DFT results

## niobium disilicide in Cmcm
DFT-PBEsol results
remark: without LO-TO splitting
highest-frequency Γ mode without LO–TO splitting: 444 cm^-1

## Ba$_{2}$GaTaO$_{6}$ (barium gallium tantalum oxide) in Fm-3m
DFT-r2SCAN results
remark: doubtful
conduction-band effective mass: 1.24 mₑ